DFT results

1. hexagonal Ti3MnAl3Ge2 (P-62m): r²SCAN V/N 15 Å^3/atom
2. orthorhombic Li3CrF6: r2SCAN+U V/N 10 Å^3/atom
3. Cs3Sr2PuO6 (C2/m): r2SCAN+U V/N 20 Å^3/atom
4. orthorhombic K3MoO4F (Pnma): r²SCAN V/N 20 Å^3/atom
5. tetragonal VNi14Al (P4/mmm): r²SCAN V/N 11 Å^3/atom
6. monoclinic RbBaAsS4 (P21/m): r2SCAN+rVV10 V/N 29 Å^3/atom
7. half-Heusler titanium cobalt antimonide: r²SCAN V/N 17 Å^3/atom
8. tetragonal Na6CuF8 (I4/mmm): r²SCAN V/N 13 Å^3/atom
9. trigonal EuAl2Si2O8 (P-3): r²SCAN V/N 14 Å^3/atom
10. tetragonal NbFe2Pt3 (P4/mmm): r²SCAN V/N 15 Å^3/atom
11. cubic NbCo4Cu (F-43m): r²SCAN V/N 12 Å^3/atom
12. orthorhombic Nb3ZnC (Cmcm): r²SCAN V/N 15 Å^3/atom
13. LiGaHfBr6 (P-31c): r2SCAN+rVV10 V/N 29 Å^3/atom
14. tetragonal YAgP2 (P4/nmm): r²SCAN V/N 19 Å^3/atom
15. monoclinic Cs5OsO6 (C2/m): r²SCAN V/N 22 Å^3/atom
16. tetragonal Fe4Rh5Pt (P4/mmm): r²SCAN V/N 14 Å^3/atom